DFT results

Calculations on CaRuSb (P4/nmm) with r2SCAN meta-GGA yield a bandwidth of hyperbolic dispersion of 0.00 eV and an average interband contribution to Im(ε) in the 800–2500 nm range of 14.

Calculations on In$_{2}$CoSc$_{6}$ (P$\bar{6}$2m) with r2SCAN meta-GGA yield a bandwidth of hyperbolic dispersion of 0.00 eV and an average interband contribution to Im(ε) in the 800–2500 nm range of 25.

With r2SCAN meta-GGA, we obtain for Ga$_{2}$Ti$_{2}$Mg (P4/mbm) a bandwidth of hyperbolic dispersion of 0.00 eV and an average interband contribution to Im(ε) in the 800–2500 nm range of 38.

With r2SCAN meta-GGA, we obtain for AuSc$_{2}$ (P$\bar{6}$2m) a bandwidth of hyperbolic dispersion of 0.00 eV and an average interband contribution to Im(ε) in the 800–2500 nm range of 34.

With r2SCAN meta-GGA, we obtain for RuCaSrO$_{4}$ (I4mm) a bandwidth of hyperbolic dispersion of 0.90 eV and an average interband contribution to Im(ε) in the 800–2500 nm range of 0.19.

With r2SCAN meta-GGA, we obtain for Al$_{2}$Ga$_{3}$Zn$_{3}$ (P$\bar{1}$) a bandwidth of hyperbolic dispersion of 0.00 eV and an average interband contribution to Im(ε) in the 800–2500 nm range of 80.

Calculations on Al$_{2}$PtPd$_{3}$Y$_{2}$ (P3m1) with r2SCAN meta-GGA yield a bandwidth of hyperbolic dispersion of 0.00 eV and an average interband contribution to Im(ε) in the 800–2500 nm range of 34.

Calculations on SnZn$_{2}$Cu$_{6}$ (C2/m) with r2SCAN meta-GGA yield a bandwidth of hyperbolic dispersion of 0.00 eV and an average interband contribution to Im(ε) in the 800–2500 nm range of 27.

With r2SCAN meta-GGA, we obtain for Y2AuZn3 (Fmmm) a bandwidth of hyperbolic dispersion of 0.00 eV and an average interband contribution to Im(ε) in the 800–2500 nm range of 34.

Calculations on ZnCuIr (P3m1) with r2SCAN meta-GGA yield a bandwidth of hyperbolic dispersion of 0.00 eV and an average interband contribution to Im(ε) in the 800–2500 nm range of 26.

Calculations on BiAu$_{2}$Sb$_{2}$ (R$\bar{3}$m) with r2SCAN+rVV10 yield a bandwidth of hyperbolic dispersion of 0.00 eV and an average interband contribution to Im(ε) in the 800–2500 nm range of 38.

Calculations on CaSn (Cmcm) with r2SCAN meta-GGA yield a bandwidth of hyperbolic dispersion of 0.02 eV and an average interband contribution to Im(ε) in the 800–2500 nm range of 5.1.

Calculations on CoPdSn4 (R-3m) with r2SCAN meta-GGA yield a bandwidth of hyperbolic dispersion of 0.00 eV and an average interband contribution to Im(ε) in the 800–2500 nm range of 24.

With r2SCAN meta-GGA, we obtain for PdIr$_{2}$Mg$_{8}$ (Immm) a bandwidth of hyperbolic dispersion of 0.00 eV and an average interband contribution to Im(ε) in the 800–2500 nm range of 36.

Calculations on MoNbTa$_{2}$ (P4/mmm) with r2SCAN meta-GGA yield a bandwidth of hyperbolic dispersion of 0.00 eV and an average interband contribution to Im(ε) in the 800–2500 nm range of 21.

With r2SCAN meta-GGA, we obtain for Au$_{2}$Ag$_{2}$Ca (I4/mmm) a bandwidth of hyperbolic dispersion of 0.00 eV and an average interband contribution to Im(ε) in the 800–2500 nm range of 12.